Simulation summary

With DD-PBE0 on HSE06 geometries, we obtain for a Bi-vacancy complex in diamond cubic Si in Fd3̄m, No. 227 (charge +1, spin 1, about Cs symmetry, nucleus: Si with 4 Si at 2.35 to 2.36 Å, 3.82 Å from the atom with the most spin, mean of 4 alike) (remark: the ground state is unsure) a Voronoi spin population of the atom of 0.030 electrons.
With RPBE//r2SCAN+rVV10, we obtain for the Ag(111) surface carrying 4.6 adsorbed oxygen atoms per nm², with no termination before adsorption (0.86 nm^2 surface supercell) (remark: a rebuilt layer, which a real surface needn't reach; r2SCAN+rVV10 missed its lab check on level shifts) an electronic work function of 5.35 eV and a work function shift with respect to the unmodified surface of 1.09 eV.